Calculated properties

compound, space group, case, method, "distance from the P atom to its nearest neighbour, N (charge +2) [Å]", displacement of the P atom from the lattice site (charge +2) [Å], "distance from the P atom to its nearest neighbour, N (charge 0) [Å]", displacement of the P atom from the lattice site (charge 0) [Å]
monoclinic ordered In0.125Al0.875N, Cm, "P_In defect, an ordered alloy", DFT-HSE06, 1.68, 0.03, 1.76, 0.13